Calculated properties

Formula  Symmetry  Case  Method  Remark  Result
fully strained Al0.25Ga0.75N on (0001) GaN  -  N atom (bonded to 4 Ga at 1.93 to 1.97 Å; 4.2 Å from the defect's centre; 1.6 Å into the GaN from the interface at the Ga face (0001) of GaN) at an N vacancy with added H (charge 0; 0.9 Å into the GaN from the interface at the Ga face (0001) of GaN) in a stack  r2SCAN ΔSCF on HSE06 geometries  atoms' shifts narrowly missed their lab check; one small model of the interface; the alloy is an ordered stand-in  core-level N 1s binding-energy shift (relative to the same atom without the defect) -0.24 eV
pristine AlN (10-10) facet  -  N atom (in C2H6N; bonded to H and 2 C, and to Al of the surface) of reacted Sn(NMe2)4 (split into C4H12N2Sn (on Al and N), C2H6N (on Al and N) and C2H6N (on Al)), coverage 0.59 × 10¹⁴ cm⁻²  r2SCAN ΔSCF on r2SCAN+rVV10 geometries  not checked against measurements; other products may be lower  core-level N 1s binding-energy shift (relative to N bonded to 2 C and Sn in gaseous Sn(NMe2)4) 1.91 eV; initial-state part of the N 1s shift (relative to N bonded to 2 C and Sn in gaseous Sn(NMe2)4) 2.63 eV; final-state (screening) part of the N 1s shift (relative to N bonded to 2 C and Sn in gaseous Sn(NMe2)4) -0.72 eV
pristine In0.5Ga0.5As (110) facet  -  N atom (bonded to 2 H and N) of intact adsorbed N2H4, coverage 0.69 × 10¹⁴ cm⁻²  r2SCAN ΔSCF on r2SCAN+rVV10 geometries  not checked against measurements; the alloy is an ordered stand-in  core-level N 1s binding-energy shift (relative to N bonded to 2 H and N in gaseous N2H4) -1.25 eV; initial-state part of the N 1s shift (relative to N bonded to 2 H and N in gaseous N2H4) 1.27 eV; final-state (screening) part of the N 1s shift (relative to N bonded to 2 H and N in gaseous N2H4) -2.52 eV
Mo(110), with half a layer of O in threefold hollows (2×1)  -  N atom (bonded to 2 C and Zr, and to Mo of the surface; one of 3 alike) of intact adsorbed ZrCp(NMe2)3, coverage 0.89 per nm²  r2SCAN ΔSCF on r2SCAN+rVV10 geometries  not checked against measurements; at best metastable, as a reacted form is lower  core-level N 1s binding-energy shift (relative to N bonded to 2 C and Zr in gaseous ZrCp(NMe2)3, a mean over 3 such atoms, after adding the adsorbate-free surface's work function) 0.19 eV; initial-state part of the N 1s shift (relative to N bonded to 2 C and Zr in gaseous ZrCp(NMe2)3, a mean over 3 such atoms, after adding the adsorbate-free surface's work function) 2.46 eV; final-state (screening) part of the N 1s shift (relative to N bonded to 2 C and Zr in gaseous ZrCp(NMe2)3, a mean over 3 such atoms, after adding the adsorbate-free surface's work function) -2.27 eV
SiO2 on Si3N4  -  N atom (bonded to 3 Si at 1.71 to 1.76 Å; 6.6 Å from the defect's centre; 2.9 Å into the amorphous Si3N4 from the interface) at interstitial O (charge -2; 0.8 Å into the amorphous SiO2 from the interface) in a stack  r2SCAN ΔSCF on HSE06 geometries  atoms' shifts narrowly missed their lab check; one small model of the interface; atoms move off their sites; not converged with the cell's size  core-level N 1s binding-energy shift (relative to the mean line inside the amorphous Si3N4 without the defect) -0.82 eV
β-Si3N4  #176  germanium-for-silicon substitution complexed with a titanium-for-silicon substitution, charge 0, atom: N with 1 Si at 1.71 Å, 1 Ge at 1.82 Å and 1 Ti at 1.87 Å, 1.8 Å from the defect  r2SCAN ΔSCF  such values missed their lab check  core-level N 1s binding-energy shift (relative to the same site in the perfect crystal) -0.43 eV; core-level N 1s binding-energy shift (relative to the mean over N's sites in the perfect crystal) -0.33 eV; initial-state part of the N 1s shift (relative to the same site in the perfect crystal) 0.09 eV; final-state (screening) part of the N 1s shift (relative to the same site in the perfect crystal) -0.52 eV
O-covered Ir(111) (0.25 ML, fcc sites, 2×2)  -  N atom (in C2H7NSi; bonded to 2 C and Si, and to Ir of the surface) of reacted SiH3(NMe2) (split into C2H7NSi (on Ir and O), H (on Ir) and OH (with O from the slab, with no bond to the surface)), coverage 0.98 × 10¹⁴ cm⁻²  PBEsol ΔSCF on r2SCAN+rVV10 geometries  not checked against measurements; other products may be lower  core-level N 1s binding-energy shift (relative to N bonded to 2 C and Si in gaseous SiH3(NMe2), after adding the adsorbate-free surface's work function) 0.03 eV
fluorinated (-111) facet of m-HfO2 (θ_F = 18.3 nm⁻²)  -  N atom (bonded to H, C and Si; one of 2 alike) of intact adsorbed SiH2(NHtBu)2, coverage 0.76 × 10¹⁴ cm⁻²  r2SCAN ΔSCF on r2SCAN+rVV10 geometries  not checked against measurements; the surface is metastable, as it has a lower form; a bond of the surface opens  core-level N 1s binding-energy shift (relative to N bonded to H, C and Si in gaseous SiH2(NHtBu)2) 0.10 eV; initial-state part of the N 1s shift (relative to N bonded to H, C and Si in gaseous SiH2(NHtBu)2) 1.12 eV; final-state (screening) part of the N 1s shift (relative to N bonded to H, C and Si in gaseous SiH2(NHtBu)2) -1.02 eV
(-111)-oriented monoclinic ZrO2 after surface hydroxylation (4.5 × 10¹⁴ OH/cm² in bridging sites)  -  N atom (bonded to 3 Si, and to Zr of the surface) of intact adsorbed trisilylamine, coverage 0.75 × 10¹⁴ cm⁻²  HSE06 ΔSCF on r2SCAN+rVV10 geometries  not checked against measurements  core-level N 1s binding-energy shift (relative to N bonded to 3 Si in gaseous SiH3(NSi2H6)) -1.76 eV
dried amorphous SiO2, with strained, exposed Si and 1.4 free OH per nm²  -  N atom (bonded to 2 C and Zr, and to Si of the surface) of intact adsorbed Zr(NEtMe)4, coverage 0.69 per nm²  HSE06 ΔSCF on r2SCAN+rVV10 geometries  not checked against measurements; one small patch, and a learned potential made the glass; the surface is metastable, as it has a lower form; at best metastable, as a reacted form is lower  core-level N 1s binding-energy shift (relative to N bonded to 2 C and Zr in gaseous Zr(NEtMe)4) 1.92 eV
p(2×2) asymmetric-dimer reconstruction of clean Ge(100)  -  N atom (bonded to H and 2 Si, and to Ge of the surface) of intact adsorbed SiMe3(NHSiMe3), coverage 0.78 × 10¹⁴ cm⁻²  r2SCAN ΔSCF on r2SCAN+rVV10 geometries  not checked against measurements  core-level N 1s binding-energy shift (relative to N bonded to H and 2 Si in gaseous SiMe3(NHSiMe3)) 0.68 eV; initial-state part of the N 1s shift (relative to N bonded to H and 2 Si in gaseous SiMe3(NHSiMe3)) 2.92 eV; final-state (screening) part of the N 1s shift (relative to N bonded to H and 2 Si in gaseous SiMe3(NHSiMe3)) -2.24 eV
TiN(001)/a-SiO2/TiN(001) (+1.7 O/nm²)  -  N atom (bonded to 6 Ti at 2.05 to 2.20 Å; bonded to the added Ti; in the electrode's outer plane) at Ti on Si's site (2.1 Å into the amorphous SiO2 from the electrode's outer plane) in a stack  LAK ΔSCF on r2SCAN geometries  atoms' shifts narrowly missed their lab check; one small model of the interface  core-level N 1s binding-energy shift (relative to the same atom without the defect) -0.01 eV
hexagonal BN  -  antisite boron on the nitrogen sublattice complexed with a carbon-for-nitrogen substitution, at the measured lattice, charge +1, atom: N with 3 B at 1.45 to 1.49 Å, 2.8 Å from the defect  PBEsol ΔSCF on r2SCAN geometries  such values missed their lab check  core-level N 1s binding-energy shift (relative to the perfect crystal) 1.18 eV
amorphous Ta2O5 with 4.7 OH groups/nm²  -  N atom (in C4H13N2OTi; bonded to 2 C and Ti) of the adsorbed product of the step O-Ti(NMe2)3* + H2O → O-Ti(NMe2)2(OH)* + HNMe2 (earlier: Ti(NMe2)4 binds at O-H and loses NMe2 as HNMe2), coverage 0.79 × 10¹⁴ cm⁻²  HSE06 ΔSCF on r2SCAN+rVV10 geometries  not checked against measurements; one small patch, and a learned potential made the glass; the surface is metastable, as it has a lower form; the product may have lower forms  core-level N 1s binding-energy shift (relative to N bonded to 2 C and Ti in gaseous Ti(NMe2)4) 0.02 eV
nitrided 4H-SiC(11-20)/SiO2 stack  -  N atom (bonded to 1 C at 1.55 Å and 2 Si at 1.78 to 1.80 Å; bonded to the added C; 0.9 Å into the 4H-SiC from the interface) at C on Si's site (charge 0; 0.9 Å into the 4H-SiC from the interface) in a stack  PBEsol ΔSCF on HSE06 geometries  atoms' shifts narrowly missed their lab check; one small model of the interface  core-level N 1s binding-energy shift (relative to the same atom without the defect) 0.34 eV; initial-state part of the N 1s shift (relative to the same atom without the defect) 0.43 eV; final-state (screening) part of the N 1s shift (relative to the same atom without the defect) -0.09 eV
bare W(110) slab  -  N atom (in C8H24N4Ta; bonded to 2 C and Ta, and to W of the surface; one of 3 alike) of reacted Ta(NMe2)5 (split into C8H24N4Ta (on W) and C2H6N (on W)), coverage 0.88 × 10¹⁴ cm⁻²  RPBE ΔSCF on r2SCAN+rVV10 geometries  not checked against measurements; other products may be lower  core-level N 1s binding-energy shift (relative to N bonded to 2 C and Ta in gaseous Ta(NMe2)5, a mean over 5 such atoms, after adding the adsorbate-free surface's work function) 0.46 eV